First-principles data

Task: estimate the r2SCAN+rVV10 result for I on P's site in In4AsP3 (P-43m) (an ordered alloy).
Answer: shortest I–In bond length, q = +2 3.03 angstrom and off-center distance of the I dopant, charge state +2 0.01 angstrom